Simulation summary

With r²SCAN, we obtain for a (112)-oriented surface of α-tungsten monoboride (I41/amd) a work function φ of 4.78 eV.

Calculations on calcium ferrite-type CaAl2O4 (Pnma) with HSE yield a high-frequency dielectric constant ε∞ of 3.26, a minimum optical phonon frequency at q = 0 of 146 1/cm and a frequency of the highest optical mode at the Γ point (LO–TO splitting included) of 819 1/cm.

Calculations on MgHg2Cd8RhS12 (P1) with HSE yield a theoretical band gap Eg of 1.70 eV.

With the study of adsorption in BEEF-vdW (on RPBE's structures), we obtain for a (0001)-oriented surface of Pd7Sc2Nb12Mo8Se8S32 (R3m) (slab: large) a BEEF-vdW ensemble uncertainty in the O adsorption energy of 0.06 eV, a BEEF-vdW ensemble standard deviation of the OOH adsorption energy of 0.31 eV and a standard deviation of E_ads(O) − E_ads(OOH) over the BEEF-vdW ensemble of 0.29 eV.

With r²SCAN, we obtain for La3Pd2 (C2/m) a rigidity modulus of 16 GPa and an elastic modulus (E) of 43 GPa.

With r²SCAN, we obtain for ZnIr2S4 (C2/m) an E_form of -0.47 eV/atom.

With the study of a defect (r2SCAN+rVV10, against HSE06's band edges), we obtain for a Li substitutional on Be in BePtBr6 (Cm) a dopant formation energy at mid-gap of 0.60 eV.

With DD-r2SCANH with spin-orbit coupling, we obtain for chalcopyrite copper gallium sulfide (I-42d) a theoretical band gap Eg of 2.22 eV. As measured, it has a band gap of 2.43 eV.

With r²SCAN, we obtain for Ag3CrF6 (R-3c) a rigidity modulus of 7 GPa and an elastic modulus (E) of 19 GPa.

With r²SCAN, we obtain for Pd5ZnI (P4/mmm) a bulk modulus B0 of 107 GPa.

Calculations on tetragonal thallium monosulfide (I4/mcm) with r2SCAN+rVV10 yield a total magnetic moment per atom of 0.00 μ_B/atom.

Calculations on LaNiCu (Pnma) with r²SCAN yield a bulk modulus B0 of 75 GPa.

With r²SCAN, we obtain for a (121)-oriented surface of perovskite SrRhO3 (Pnma) a specific surface energy of 1.27 J/m².

Calculations on Mg3TeSe2 (Imm2) with r2SCAN+rVV10 yield a theoretical density of 3.51 g/cm³, a decomposition energy ΔEd (compound minus competing phases) of 27 meV per atom and an energy of cohesion of 3.52 eV/atom.

With r2SCAN+rVV10, we obtain for RbNa2Y3Hg6 (P4/nmm) a rigidity modulus of 17 GPa and an elastic modulus (E) of 44 GPa.

With r²SCAN, we obtain for Mn4CoAs4 (I4/m) a total magnetic moment per atom of 0.00 μ_B/atom.

With r²SCAN, we obtain for Pb2Mn2O7 (Fd-3m) a theoretical density of 8.33 g/cm³, a decomposition energy ΔEd (compound minus competing phases) of 85 meV per atom, an energy of cohesion of 4.45 eV/atom and a DOS at EF of 0.25 per eV per atom.

With r2SCAN+rVV10, we obtain for In2Se (P63/mmc) an E_form of -0.36 eV/atom.

Calculations on a neutral Al vacancy in Ti2AlC (R-3m) with r²SCAN yield a vacancy-induced Δμ_tot of 4.04 Bohr magnetons.

Calculations on Mg15BeO16 (R3m) with r2SCAN0 yield a mean atomic volume of 9.0 Å³ per atom.

Calculations on the (221) surface of Fe3Pt (Pm-3n) with r2SCAN+rVV10 yield a specific surface energy of 2.67 J/m².

Calculations on Cr2IrNb3O12 (I41md) with r2SCAN+U yield a theoretical density of 6.40 g/cm³ and a decomposition energy ΔEd (compound minus competing phases) of 36 meV per atom.

Calculations on KZnBe3AsTe3 (P3m1) with r²SCAN yield a bulk modulus B0 of 48 GPa.

With r²SCAN, we obtain for a (111)-oriented surface of zinc orthovanadate (P4332) (remark: may be polar) a specific surface energy of 1.10 J/m².